Relaxed structures from a DFT study of the aqueous cleavage of the Si-H bond of Si(OSiH3)2(SiH3)-H (a cluster model of silicon's native oxide) by NH2O⁻; 3 further explicit waters

They can include metastable forms and fragments. Learned potentials proposed many of the starting structures.

The reactants' complex (18 H, 1 N, 6 O and 4 Si atoms, charge -1, singlet), relaxed in B3LYP-D4 in a continuum of water:
29
pbc="F F F"
Si -2.496 0.829 -0.558
O -2.184 -0.64 0.124
Si -1.228 -1.477 1.159
Si -0.469 -0.158 2.948
O 0.027 -2.136 0.319
Si 1.625 -2.542 0.355
H -2.061 -2.617 1.619
O 0.392 0.939 0.275
N 0.619 2.337 0.444
O -0.331 -1.665 -2.713
O 1.271 2.946 -2.248
O 1.274 0.287 -2.056
H -1.688 1.058 -1.773
H -3.928 0.798 -0.949
H -2.307 1.93 0.414
H -0.954 1.242 2.855
H 1.014 -0.163 3.034
H -0.985 -0.717 4.232
H 2.457 -1.376 0.727
H 2.003 -3.027 -0.99
H 1.835 -3.622 1.35
H -0.265 2.718 0.798
H 1.286 2.43 1.216
H -0.541 -2.05 -1.849
H 0.306 -0.907 -2.479
H 1.061 2.999 -1.283
H 1.324 1.951 -2.345
H 0.769 0.689 -0.65
H 2.175 -0.057 -1.976

The products' complex (18 H, 1 N, 6 O and 4 Si atoms, charge -1, singlet), relaxed in B3LYP-D4 in a continuum of water:
29
pbc="F F F"
Si 2.816 -2.417 -0.406
O 1.772 -1.299 0.146
Si 0.127 -0.771 -0.26
Si -0.475 -1.489 1.902
O 0.635 0.838 -0.48
Si 2.17 1.438 -0.374
H 0.001 2.204 2.769
O -1.623 -0.344 -0.514
N -2.048 -0.165 -1.876
O 0.149 -1.668 -1.687
O -1.231 2.924 -0.724
O -3.039 1.431 0.885
H 2.234 -3.788 -0.384
H 4.015 -2.419 0.476
H 3.281 -2.146 -1.794
H 0.46 -0.965 2.941
H -1.852 -1.184 2.392
H -0.344 -2.978 1.964
H 2.055 2.883 -0.698
H 2.739 1.319 0.989
H 3.096 0.825 -1.357
H -1.972 2.591 -0.177
H -3.04 -0.418 -1.882
H -3.952 1.322 0.581
H -0.646 -1.425 -2.209
H -0.579 2.192 -0.671
H -0.208 1.964 2.078
H -2.013 0.844 -2.063
H -2.527 0.702 0.434

An intermediate (18 H, 1 N, 6 O and 4 Si atoms, charge -1, singlet), relaxed in B3LYP-D4 in a continuum of water:
29
pbc="F F F"
Si 2.761 -2.075 1.93
O 1.37 -1.625 1.224
Si 0.628 -0.134 0.566
Si -0.996 -0.341 2.26
O 0.358 -0.883 -0.943
Si 0.976 -2.309 -1.501
H 1.926 0.612 0.638
O -0.187 1.393 -0.001
N 0.425 2.075 -1.097
O -1.397 4.108 -1.582
O -2.798 1.825 -0.408
O -2.171 -0.359 -2.107
H 3.052 -3.497 1.605
H 2.689 -1.953 3.413
H 3.912 -1.249 1.467
H -0.335 -0.319 3.599
H -2.088 0.675 2.318
H -1.667 -1.672 2.158
H 0.599 -2.376 -2.937
H 2.456 -2.356 -1.407
H 0.399 -3.492 -0.819
H 0.516 1.392 -1.859
H 1.385 2.3 -0.809
H -0.663 3.439 -1.464
H -2.16 3.631 -1.211
H -3.309 1.658 0.398
H -1.846 1.67 -0.152
H -2.546 0.368 -1.569
H -1.287 -0.505 -1.709

An intermediate (18 H, 1 N, 6 O and 4 Si atoms, charge -1, singlet), relaxed in B3LYP-D4 in a continuum of water:
29
pbc="F F F"
Si -2.172 -0.621 -1.384
O -0.715 -0.399 -0.634
Si -0.264 0.886 0.403
Si 0.395 2.887 -0.653
O -1.973 1.555 0.249
Si -3.109 1.901 1.355
H -0.484 0.71 1.872
O 1.889 -1.793 2.2
N 1.919 -2.957 1.374
O 1.383 0.266 0.647
O 2.882 -0.296 -1.766
O 1.163 -2.35 -1.241
H -1.999 -1.864 -2.183
H -3.294 -0.858 -0.444
H -2.521 0.467 -2.327
H -0.357 3.113 -1.924
H 1.844 3.016 -1.004
H 0.085 4.065 0.212
H -4.391 2.218 0.67
H -2.741 3.079 2.193
H -3.362 0.766 2.29
H 2.855 -3.36 1.482
H 1.276 -3.627 1.807
H 1.678 -1.029 1.581
H 1.938 0.205 -0.156
H 2.352 -1.128 -1.661
H 3.797 -0.554 -1.578
H 0.467 -1.679 -1.053
H 1.461 -2.621 -0.328

An intermediate (18 H, 1 N, 6 O and 4 Si atoms, charge -1, singlet), relaxed in B3LYP-D4 in a continuum of water:
29
pbc="F F F"
Si 0.385 2.791 -0.284
O -0.082 1.259 -0.665
Si 0.149 -0.217 -1.293
Si -1.012 -0.523 -3.292
O -0.327 -1.297 -0.157
Si 0.068 -2.687 0.653
H -2.391 1.784 1.763
O 1.756 -0.443 -1.662
N 2.675 -0.221 -0.569
O 2.011 0.177 2.211
O -3.104 -0.248 0.47
O -0.649 0.513 2.947
H -0.687 3.726 -0.691
H 1.634 3.113 -1.018
H 0.627 2.899 1.17
H -2.466 -0.355 -3.041
H -0.765 -1.888 -3.822
H -0.573 0.48 -4.296
H -0.693 -3.812 0.063
H 1.521 -2.944 0.531
H -0.31 -2.516 2.073
H 3.286 0.533 -0.897
H 3.255 -1.065 -0.552
H -1.361 1.047 2.447
H 2.13 0.072 1.24
H -2.26 -0.697 0.295
H -2.83 0.576 0.982
H -1.036 -0.372 3.034
H 1.048 0.319 2.361

A reactant or product on its own (11 H, 1 N, 3 O and 4 Si atoms, singlet), relaxed in B3LYP-D4 in a continuum of water:
19
pbc="F F F"
N 1.647 -0.922 -0.968
O 0.335 -1.51 -0.764
Si -0.651 -0.434 0.042
Si -2.723 -1.465 0.315
O 0.013 -0.064 1.486
Si 1.409 0.353 2.263
O -0.797 0.934 -0.837
Si 0.02 2.067 -1.718
H 2.295 -1.597 -0.551
H 1.796 -0.979 -1.98
H -2.58 -2.701 1.126
H -3.301 -1.811 -1.008
H -3.641 -0.529 1.016
H 2.366 -0.778 2.229
H 2.016 1.544 1.623
H 1.056 0.664 3.667
H -0.945 3.135 -2.065
H 0.554 1.457 -2.957
H 1.13 2.635 -0.919
